1. GaSeBr in P3m1: r2SCAN+rVV10 formation energy from the elements -0.82 eV/atom
2. NaMgBO3 in C2/m: r²SCAN formation energy from the elements -2.62 eV/atom
3. triclinic OsP₃ in P1̄, triclinic: r²SCAN cell volume per atom 16.0 Å³/atom
4. tetragonal CaZrN₂ in I4₁/amd, tetragonal: r²SCAN cell volume per atom 13.2 Å³/atom
5. hexagonal KHoS₂ in P6₃/mmc, hexagonal, temperature: 300, carriers: holes, doping: 19: r2SCAN's bands with HSE06's correction to the gap (with spin-orbit coupling) (remark: 4f levels left out) theoretical fundamental gap including spin–orbit effects 3.14 eV
6. Na2ThF6 in P321: r²SCAN formation energy from the elements -3.84 eV/atom
7. cubic MgIr₂Al in Fm3̄m, cubic: r²SCAN lowest principal value of ρ_e-ph at 300 K from the r2SCAN functional 2.11 μΩ cm, resistivity anisotropy ρ_max/ρ_min (r2SCAN) 1, ρ_ph(77 K) from Ziman's resistivity formula 0.33 μΩ cm, temperature coefficient of resistivity (TCR) due to electron-phonon scattering at 300 K, calculated with r2SCAN 0.37 % per K, electron transport lifetime τ_tr at 300 K (Drude model, r2SCAN) 43.0 fs, plasma energy ħω_p (r2SCAN) 7.34 eV
8. fluorite-type CoSi₂: r²SCAN hyperbolic bandwidth 0.00 eV, chroma √(a*² + b*²) 13, lightness L* 57, CIE a* 3, b* component in CIE L*a*b* color space -13, minimum plasma energy over polarizations 6.55 eV